At the HSE06 level, YIn2SnSe4 [P2/m] shows an average DOS within approximately ±0.4 eV of the Fermi level of 0.262 states/eV per atom.
At the HSE06 level, a neutral interstitial nitrogen atom (N_i) in Pt4Cu3Sn [I4/mmm] (32-atom cell) shows an average DOS within approximately ±0.4 eV of the Fermi level of 0.276 states/eV per atom.
According to r2SCAN, Sn substituting for Ge in Y4Ge2N [I4/mmm] (1 in 10) has an average DOS within approximately ±0.4 eV of the Fermi level of 0.603 states/eV per atom.
According to PBEsol, a neutral Nb-on-Ru antisite (8-fold site) in Nb2Ru3Al [P4/mmm] (24-atom cell) has an average DOS within approximately ±0.4 eV of the Fermi level of 0.509 states/eV per atom.
According to r2SCAN+rVV10, substitutional sulfur on the selenium site (S_Se) (site 5 of 8) in TaSn2PtSe8 [P3m1] (1 in 32) has an average DOS within approximately ±0.4 eV of the Fermi level of 0.191 states/eV per atom.
According to HSE06, Sc3Au2Al2Zn2 [Cm] has an average DOS within approximately ±0.4 eV of the Fermi level of 0.380 states/eV per atom.
At the SG4 level, substitutional yttrium on the tungsten site (Y_W) in WAs2 (tungsten diarsenide) [C2/m] (1 in 12) shows an average DOS within approximately ±0.4 eV of the Fermi level of 0.407 states/eV per atom.
According to optPBE-vdW, substitutional antimony on the germanium site (Sb_Ge) in YRu2Ge2 [I4/mmm] (1 in 10) has an average DOS within approximately ±0.4 eV of the Fermi level of 0.514 states/eV per atom.
According to optPBE-vdW, a neutral interstitial boron atom (B_i) in Au2Ag [I4/mmm] (27-atom cell) has an average DOS within approximately ±0.4 eV of the Fermi level of 0.302 states/eV per atom.
According to HSE06, a neutral Ge-on-Ir antisite (10-fold site) in Ir5Ge7 [I4mm] (36-atom cell) has an average DOS within approximately ±0.4 eV of the Fermi level of 0.147 states/eV per atom.
At the r2SCAN+rVV10 level, substitutional platinum on the gold site (Pt_Au) in NiAu2 [I4/mmm] (1 in 18) shows an average DOS within approximately ±0.4 eV of the Fermi level of 0.820 states/eV per atom and a highest spin magnetic moment among all atomic sites of 0.792 Bohr magnetons.
At the r2SCAN level, LaCr6S8 [R-3] shows an average DOS within approximately ±0.4 eV of the Fermi level of 0.424 states/eV per atom.